DFT results

compound & space group & system & method & remark & result \\
\hline
(101)-oriented ZnRh5W4 surface & P4/mmm & 5.4 Å film & DFT-HSE06 & doubtful: it includes the strain energy of another functional's geometry & specific surface energy 3.01 J/m^2 \\
alpha-GeS & - & substitutional Sb on the Ge site, 1 in 16 & r²SCAN+rVV10 & - & lattice parameter a 10.81 Å; b-axis lattice constant 3.610 Å; lattice parameter c 4.332 Å; ⟨d⟩ from the doped site to its 3 NNs 2.606 Å; relative variation of the volume per atom -0.280 % \\